Compound; Space group; Case; Method; Remark; Defect formation energy [eV]
Hg3Cd4S6Se; R3m, rhombohedral; neutral vacancy on the Cd sublattice (V_Cd) (site 2 of 4), 42 atoms per supercell, pure elements as reference; BEEF-vdW; doubtful: it includes the strain energy of another functional's geometry; 3.57
Sc4Mg5; I4/mmm, tetragonal; neutral Sc-on-Mg antisite defect (Sc_Mg) (next to 8 Mg and 4 Sc), in the scandium-rich limit, using a cell of 27 atoms; r2SCAN meta-GGA; -; 0.58